PBEsol+D3(BJ) predicts that KCdF₃ (space group #221) (keeping the KZnF₃ lattice) has a softest optical mode frequency at q = 0 (negative if unstable) of -159.3 1/cm, an orientationally averaged electronic relative permittivity ε_r,∞ of 2.490, a static refractive index n(0) averaged over directions of 1.578 and an extraordinary minus ordinary refractive index of 0.000. Measurements on unstrained KCdF3 (Pnma) find a refractive index of 1.46 (at 589 nm).